First-principles data

RbNbO(P2O7) [P21/c] / DFT (r2SCAN) / energy above hull: 14 meV/atom / cohesive energy: 5.65 eV/atom / density: 3.27 g/cm³
RbMgHF2 [P4/mmm] / DFT (r2SCAN) / energy above hull: 20 meV/atom / cohesive energy: 3.76 eV/atom / density: 3.66 g/cm³